Calculated properties

According to PW91, BeY₃PS₄ in P-43m has a theoretical lowest direct bandgap of 1.719 eV.
At the GW (G0W0@PBE) level, antifluorite dimagnesium stannide (at 8 GPa) shows a theoretical lowest direct bandgap of 2.683 eV. Experimentally, Mg2Sn (Fm-3m) at ambient pressure has a smallest direct gap of 1.2 eV.